{"formula": "hexagonal Hf₆Si₂P", "sg": "#189", "case": "(101̄0) facet, film 12.4 angstroms in thickness", "xc": "DFT (PBEsol)", "average DOS within approximately ±0.2 eV of the Fermi level [states/eV per atom]": 0.720}
{"formula": "cadmium germanium phosphide chalcopyrite", "case": "Zr replacing Cd (Zr_Cd), site fraction 1/16", "experiment": "undoped CdGeP2 (I-42d): band gap = 1.8 eV", "xc": "HSE06 hybrid DFT", "computed widest band gap in the vicinity of the Fermi level [eV]": 0.764, "computed energy of the lowest unoccupied state relative to the highest occupied state [eV]": 0.645, "total spin moment per cell [μB]": 2, "largest single-site spin moment (m_max) [μB]": 0.779}
{"formula": "orthorhombic AuBiOS", "sg": "#67", "xc": "r2SCAN meta-GGA", "average DOS within approximately ±0.4 eV of the Fermi level [states/eV per atom]": 0.039}
{"formula": "monoclinic Pb₂HgO₂Cl₂", "sg": "#12", "case": "(110) facet, film 3.7 angstroms in thickness", "xc": "HSE03", "conduction band minimum below the vacuum level [eV]": 2.25}
{"formula": "Zr3NiCu2Al3", "sg": "P-62m", "case": "(10-10) surface, 22.5 Å film", "xc": "r2SCAN meta-GGA", "average distance from each atom to its closest neighbor [Å]": 2.545, "film thickness (nucleus to nucleus) [Å]": 21.16, "separation of the closest pair of atoms [Å]": 2.466}
{"formula": "orthorhombic HfWMo₂Si₈", "sg": "#65", "case": "neutral Mo monovacancy (V_Mo), relative to the pure elements, supercell of 24 atoms", "xc": "DFT (PBEsol)", "formation enthalpy [eV]": 4.24}
{"formula": "LaPd4Sn2", "sg": "P42/mnm", "case": "(001) surface, 6.3 Å film", "xc": "r2SCAN meta-GGA", "computed band gap [eV]": 0.00}
{"formula": "BaLa2Zn3", "sg": "P4/mmm", "case": "neutral Zn vacancy (13-fold site), 24-atom cell, from the pure elements", "xc": "r2SCAN+SOC", "remark": "doubtful: it includes the strain energy of another functional's geometry", "formation enthalpy [eV]": 0.81}